Q: What does r²SCAN give for LaInAl in P-6m2?
A: The electronic DOS at the Fermi energy is 0.50 per eV per atom.

Task: estimate the r2SCAN+U result for Tl2UI2Br4 in C2/m.
Answer: E_VBM − E_VBM(opposite spin) 0.42 eV and opposite-spin CBM relative to the overall CBM 1.00 eV

Q: What does r²SCAN give for ScHfMo4 in F-43m?
A: The D(EF) with spin-orbit interaction is 0.72 per eV per atom.

Task: estimate the r²SCAN result for NiRuGe2 in Pmc21.
Answer: volume 14.0 Å³/atom

Task: estimate the r²SCAN result for Zr2PdGa in Amm2.
Answer: free-carrier plasma energy without interband screening 3.62 eV, lowest unscreened intraband plasma energy over electric-field directions 2.88 eV, lowest-energy plasmon 14.61 eV, total solar absorptance of an opaque surface 44 %, visible light transmission (VLT) through a 10 nm film 26 % and energy width ΔE of the hyperbolic window 0.00 eV

Task: estimate the r²SCAN result for Ba5Pd2Sb in I4/mcm.
Answer: Pd-site Vzz -6.29 ×10²¹ V/m², quadrupole asymmetry parameter for palladium 0.17, magnitude of the Pd quadrupole coupling constant 100 MHz, highest zero-field quadrupole resonance frequency of the Pd nuclei 30.0 MHz, Sb-site Vzz 1.35 ×10²¹ V/m² and quadrupole asymmetry parameter for antimony 0.00

Q: What does r²SCAN give for La6YSc in P4/mmm?
A: The net magnetic moment μ is 0.00 μB per atom.

Q: What does r²SCAN give for Na2MoTe4O12 in C2/c?
A: The magnitude of the Mo quadrupole coupling constant is 2.31 MHz and the highest zero-field quadrupole resonance frequency of the Mo nuclei is 0.649 MHz.